{"formula": "rhombohedral Mn₂CrTi₂N₅", "sg": "#160", "xc": "r2SCAN+rVV10", "V/N [Å³ per atom]": 10.2}
{"formula": "rhombohedral (Br₂)(NH₃)₂", "sg": "#166", "xc": "r2SCAN+D4", "density [g/cm^3]": 2.57, "E_compound − E_competing phases [meV atom⁻¹]": 224}
{"formula": "tetragonal Ba₂AgWO₆", "sg": "#87", "xc": "r2SCAN", "V/N [Å³ per atom]": 14.6}
{"formula": "monoclinic CaB₂O₄", "sg": "#15", "measured": "CaB2O4 (calciborite, Pccn): density = 2.87 g/cm³ (single crystal, X-ray density, X-ray diffraction)", "xc": "r2SCAN", "density [g/cm^3]": 2.72, "E_compound − E_competing phases [meV atom⁻¹]": 20, "cohesive energy [eV/atom]": 6.57}
{"formula": "Cs2PbI2Cl2", "sg": "I4/mmm", "xc": "HSEsol", "heat of formation [eV/atom]": -1.54}
{"formula": "triclinic Ba₂CrF₆", "sg": "#2", "xc": "PBEsol", "maximum on-site magnetic moment [μB]": 3.01, "magnetisation μ_0M [T]": 0.00, "energy gain of the FM state over the most stable alternative spin configuration [meV per magnetic atom]": -2}
{"formula": "tetragonal ordered Ba₀.₅Sr₀.₅O", "sg": "#129", "xc": "r2SCAN", "density [g/cm^3]": 5.51, "E_compound − E_competing phases [meV atom⁻¹]": 28, "cohesive energy [eV/atom]": 5.22}
{"formula": "K2PdO2", "sg": "Immm", "xc": "r2SCAN", "V/N [Å³ per atom]": 16.1}